Within GGA-PBEsol, Ni3Co3FeGe [P4mm, no. 99] is found to have a density of states within about 0.2 eV of the Fermi energy of 0.930 states/eV per atom, a spin polarization near the Fermi level of -36.83 % and a maximum spin magnetic moment on a single atom of 2.504 μ_B.

Within GGA-PBE, nisbite (NiSb2) (ε_biax = +2.4% in the (001) plane) is found to have a longest Ni–X distance (X = first-shell neighbor) of 2.606 Å and a strain component in the direction normal to (001) of -2.488 %.